Computed values

Q: What does DFT (PBE) give for GeC [R$\bar{3}$m]?
A: The V/N is 12.6 Å^3/atom.

Q: What does DFT (PBE) give for ScTaGa$_{2}$Si$_{2}$ [C2]?
A: The calculated VBM–CBM gap is 0.00 eV.

Task: estimate the optB88-vdW result for the (11-20) surface of MoSiC2 [P63mc] (7.8 Å film).
Answer: calculated VBM–CBM gap 0.00 eV

Task: estimate the DFT (PBEsol) result for a neutral K vacancy in K [Fm-3m] (27-atom cell).
Answer: mean outward displacement of first-shell atoms from the defect site -0.044 Å and maximum displacement of a host atom from its unrelaxed position 0.044 Å

Task: estimate the DFT-LDA result for a substitutional chromium impurity at the tungsten site (CrW) in TaWTe$_{4}$ [P$\bar{6}$m2] (1-in-4 replacement) (remark: doubtful).
Answer: density of states within about 0.4 eV of the Fermi energy 0.442 states/eV per atom

Task: estimate the DFT (PBE) result for the (010) surface of PbHfS3 [Pnma] (5.7 Å film).
Answer: average nearest-neighbor distance 2.473 Å, distance between the top and bottom atomic planes of the slab 6.370 Å and shortest interatomic contact 2.350 Å

Q: What does DFT (PBEsol) give for a neutral vacant carbon site (VC) in Si$_{4}$GeC$_{3}$ [P$\bar{4}$3m] (supercell of 32 atoms)?
A: The density of states within about 0.4 eV of the Fermi energy is 0.054 states/eV per atom.

Task: estimate the DFT (PBE) result for the (110) face of orthorhombic tridymite (SiO$_{2}$) [C222$_{1}$] (film thickness 4.4 Å).
Answer: VBM depth below vacuum 8.60 eV
In the lab, SiO2 (amorphous) shows an ionisation energy of 9.4 eV.